{"formula": "VTiCN", "sg": "R3m", "case": "neutral N vacancy (next to 3 Ti and 3 V), vs. pure elements, 32 atoms/cell", "xc": "DFT-PBEsol", "E_f [eV]": 1.71}
{"formula": "ordered In0.375Ga0.125Al0.5N", "sg": "Pm", "case": "neutral N vacancy (site 1 of 8), vs. pure elements, 32 atoms/cell", "xc": "PET-OMat-S (machine-learned potential)", "E_f [eV]": 3.41}
{"formula": "Ca2ScPt4Si3", "sg": "C222", "case": "neutral O at an interstitial site, vs. pure elements, 30 atoms/cell", "xc": "DFT-r2SCAN", "remark": "doubtful: it includes the strain energy of another functional's geometry", "E_f [eV]": -3.08}
{"formula": "Nb5C2", "sg": "P-1", "case": "neutral Nb vacancy (site 1 of 3), 28-atom supercell, C-rich conditions", "xc": "DFT-r2SCAN", "E_f [eV]": 3.42}